Simulation summary

| formula | symmetry | method | remark | bulk elastic modulus [GPa] | experiment |
|---|---|---|---|---|---|
| Mn2Ga2Ge | P-3m1 | PBEsol | - | 122 | - |
| MgO | Fm-3m | AFQMC | - | 156 | bulk modulus = 162.2 GPa (periclase) |
| MnNiP4 | P2/m | PBEsol | - | 179 | - |
| BeZn4S5 | I-4m2 | BEEF-vdW | - | 73 | - |
| SrAgZnGa | R3m | HSE06 | - | 42 | - |
| Ti5Re3 | P4/mmm | PET-MAD-S 1.6 (machine-learned potential) | - | 151 | - |
| ZnNi2Ga | P4/mmm | SevenNet-l3i5 (machine-learned potential) | doubtful: it relaxed to a cell whose proportions differ from the given one's by over 8% | 147 | - |
| Cd4Hg2S3TeSe2 | Cm | Stillinger-Weber (force field) | - | 56 | - |